Calculated properties

When MoFe2ScN (P4/mmm) is calculated with DFT-PBEsol (remark: not the ground state), the polycrystalline shear wave velocity is 3.143 km s⁻¹ and the θ_D^el is 455.7 K.
We ran DFT-PBEsol on orthorhombic RbSnH (Ama2) and found that its theoretical density is 3.855 g/cm^3, its average nearest-neighbor distance is 2.116 angstrom, its cell parameter a is 4.722 angstrom, its lattice parameter b is 13.48 angstrom, its c-axis lattice parameter is 5.555 angstrom and its mean distance between the rubidium site and the 2 closest atoms is 2.731 angstrom.
When monoclinic Zn5S2SeTe2 (Cm) (+2% biaxial strain in the (001) plane) is calculated with hybrid DFT (HSE06), the calculated band gap is 1.95 eV.
We ran DFT (r2SCAN) on rhombohedral YSbO3 (R3m) (at 1.5 GPa) (remark: without LO-TO splitting) and found that its ω_max(Γ) is 684 cm-1.
We ran PET-OMat-S (machine-learned potential) on orthorhombic HfMo2Si6 (C222) and found that its compression modulus is 178 GPa.
We ran DFT-PBEsol on Pb2Fe2OS2F2 (I4/mmm) (-3% biaxial strain in the (001) plane) (remark: without LO-TO splitting) and found that its ω_max(Γ) is 627 cm-1.
We ran DFT (r2SCAN) on orthorhombic Fr4Br3I (Cmmm) and found that its average volume per atom is 54.7 Å3/atom.
When NaGeSb (P3m1) is calculated with PBE0, the average volume per atom is 27.8 Å3/atom.